Mo on Si's site in 3C-SiC in F-43m (3C polytype, charge +1, spin 1/2, about D2d symmetry, nucleus: Si with 4 C at 1.87 to 1.90 Å, 3.13 Å from the atom with the most spin, mean of 8 alike) was studied in r²SCAN on HSE06 geometries (remark: the isotropic part lacks core polarization), where its isotropic ²⁹Si hyperfine coupling a equals -41.6 MHz and its axial ²⁹Si hyperfine coupling b (A∥ = a + 2b) equals -2.81 MHz.
Within DD-PBE0 on HSE06 geometries, the S_Si–In_Si complex in Si (charge 0, spin 1/2, about C3v symmetry, nucleus: Si with 3 Si at 2.34 to 2.35 Å and 1 S at 2.39 Å, with the most spin, mean of 3 alike) (remark: probably depends on the cell's size; the isotropic part lacks core polarization) is found to have an isotropic ²⁹Si hyperfine coupling a of -32.1 MHz and an axial ²⁹Si hyperfine coupling b (A∥ = a + 2b) of -11.6 MHz.